Computed values

[DFT (r2SCAN)] La2Rh3IrGe4 in P-4m2, (101) surface, ending in half a plane of La over RhIr: work function φ = 3.09 eV
[r²SCAN+rVV10] tetragonal In4As3Te(101) surface in I-42m, In termination above As: work function φ = 4.05 eV
[DFT (r2SCAN)] orthorhombic YGe2(110) surface in Cmmm, Ge termination above Ge and Ge: work function φ = 4.91 eV
[DFT (r2SCAN)] tetragonal YAg2(001) surface in I4/mmm, Ag termination above Y: work function φ = 4.35 eV
[DFT (r2SCAN)] hexagonal Hf3Nb2Ga3(0001) surface in P6_3/mcm, 2 Nb termination above Hf3Ga3: work function φ = 3.36 eV
[DFT (r2SCAN)] Sc5Ag4In in P4/mmm, (001) surface, ending in Sc over Ag, Sc, Ag, Sc and Ag: work function φ = 3.35 eV
[DFT (r2SCAN)] orthorhombic VCoNiRh(001) surface in Pmmm, VRh termination above CoNi: work function φ = 4.76 eV
[DFT (r2SCAN)] L21 Ni2TaGa(100) surface, half a plane of Ni termination above TaGa: work function φ = 4.58 eV
[DFT (r2SCAN)] hexagonal Sc3Mn3Al7Si5(0001) surface in P6_3/mmc, Sc3AlSi3 termination above 3 Al: work function φ = 4.06 eV
[DFT (r2SCAN)] L12 TaCo3(110) surface, 2 Co termination above TaCo: work function φ = 4.73 eV
[DFT (r2SCAN)] T2-V5SiB2(110) surface, half a plane of V termination above V2Si2: work function φ = 4.20 eV
[DFT (r2SCAN)] Hf2NbSi2 in P4/mbm, (100) surface, ending in Nb over Si: work function φ = 3.66 eV